Crystal & Symmetry & System & Theory & Remark & Result \\
\hline
AgMnInF$_6$ & P321, no. 150 & - & r2SCAN & - & net magnetic moment μ 0.6 μ_B/atom \\
SrCeO$_3$ & P3m1, no. 156 & under biaxial strain of -4.5% in the (0001) plane & r2SCAN & - & V/N 15 Å³ per atom \\
TiVO$_3$ & R$\bar{3}$, no. 148 & under biaxial strain of -2% in the (0001) plane & PBE & not the ground state & net magnetic moment μ 0.3 μ_B/atom \\
Ca2ZrTiO6 & P4/mmm & on the lattice of Pb2ZrTiO6 & PBEsol & - & C$_{33}$ 288.8 GPa; C$_{44}$ 73.61 GPa \\